Computed values

[r²SCAN] orthorhombic potassium aluminate: high-frequency dielectric constant ε_∞ = 2.59, frequency of the lowest-lying optical mode = 25 cm-1, highest Γ-point phonon frequency including LO–TO splitting = 932 cm-1, vibrational frequency of potassium moving in phase with its own copies = 142 cm-1
[r²SCAN, averaged at 300 K] LiMoSe₂ [P1̄, no. 2]: average hole effective mass = 3.35 m₀
[r²SCAN] LuTi₂Ga₄ [I4/mmm, no. 139]: magnetic moment per atom = 0.00 μB per atom
[PBE] NaAuZn [P4/nmm, no. 129]: density = 7.16 g cm⁻³, energy relative to competing phases = -17 meV per atom, cohesive energy = 2.00 eV atom⁻¹, DOS at the Fermi level = 0.28 per eV per atom
[HSE06] Na₂TlSb [Fm3̄m, no. 225]: high-frequency dielectric constant ε_∞ = 26.69, wavenumber of the lowest optical phonon at the Γ point = 24 cm-1, highest Γ-point phonon frequency including LO–TO splitting = 159 cm-1
[r²SCAN+rVV10] La₃In₃SnTe₇ [R3, no. 146]: density = 5.89 g cm⁻³, energy relative to competing phases = 110 meV per atom, cohesive energy = 4.04 eV atom⁻¹
[Slack's formula on r²SCAN's elastic constants] LiLuMgN2 [P3m1]: Slack-model lattice thermal conductivity κ_L at room temperature = 53.3 W/mK
[r²SCAN] CaNiAs [P6̄m2, no. 187]: density = 4.98 g cm⁻³, energy relative to competing phases = -14 meV per atom, cohesive energy = 4.11 eV atom⁻¹, DOS at the Fermi level = 0.56 per eV per atom
[r²SCAN] IrSbS [Pmn21], temperature: 300: lattice contribution to the thermal conductivity at room temperature, maximized over direction (Boltzmann equation, r2SCAN functional) = 32.49 W/mK, smallest eigenvalue of the κ_L tensor at room temperature (r2SCAN-BTE) = 23.48 W/mK, κ_L,max/κ_L,min at room temperature (r2SCAN, BTE) = 1.38, Tr(κ_L)/3 of the isotopically pure material at room temperature (BTE, r2SCAN functional) = 27.54 W/mK, MFP below which phonons contribute 50% of κ_lat at room temperature (r²SCAN, BTE) = 135.4 nm
[PBEsol] cubic perovskite SrWO₃: ħω_p (minimum over directions) = 6.03 eV, highest Drude plasma frequency along any direction = 6.03 eV, Fermi velocity (RMS average) = 7.44 10⁵ m/s, ρλ product = 10.0 10⁻¹⁶ Ω m², resistivity times electron mean free path along the axis where the product is smallest = 10.0 10⁻¹⁶ Ω m², worst-axis ρλ product = 10.0 10⁻¹⁶ Ω m²
[r²SCAN] KLa₂Ta₃O₁₁ [P321, no. 150]: density = 7.39 g cm⁻³, cohesive energy = 7.00 eV atom⁻¹
[HSE06] GeTe [Pnma]: theoretical direct gap E_g^dir = 0.85 eV, theoretical E_g (with SOC) = 0.48 eV [expt.: GeTe (R3m): optical gap = 0.5 eV]
[PBEsol] PtZnAl [F4̄3m, no. 216]: electrical resistivity at 300 K = 7.6 uOhm cm
[r²SCAN] RbReO₂Cl₄ [P1, no. 1]: magnetic moment per atom = 0.00 μB per atom
[r²SCAN] Nb₂N₃ [Immm, no. 71]: heat of formation = -1.11 eV atom⁻¹
[r²SCAN] Li₂BeO₂ [P3̄m1, no. 164]: density = 2.62 g cm⁻³, energy relative to competing phases = 388 meV per atom, cohesive energy = 4.53 eV atom⁻¹
[r²SCAN] NbSeCl [R3m, no. 160]: heat of formation = -1.29 eV atom⁻¹
[PBEsol] Na₂NbVO₆ [R3, no. 146]: density = 3.94 g cm⁻³
[r²SCAN] Cs2Sn2Ge2O7 [P-3m1]: theoretical direct gap E_g^dir = 3.52 eV
[r²SCAN+rVV10] strontium hafnium sulfide [Pnma, no. 62]: density = 5.37 g cm⁻³, energy relative to competing phases = -42 meV per atom, cohesive energy = 5.69 eV atom⁻¹
[r²SCAN+rVV10] PbGeBr₂Cl₂ [P1, no. 1]: static k value = 16.2
[phonons alone in r²SCAN, at 300 K] ThSbAs [P4/nmm]: r2SCAN electron mean free path at room temperature = 13.9 nm
[HSE06] TiSnO₄ [I4̄m2, no. 119]: theoretical direct gap E_g^dir = 4.33 eV
[r²SCAN] β-tellurium dioxide [Pbca, no. 61]: heat of formation = -1.06 eV atom⁻¹ [expt.: formation enthalpy = -77.1 kcal/mol (tellurite)]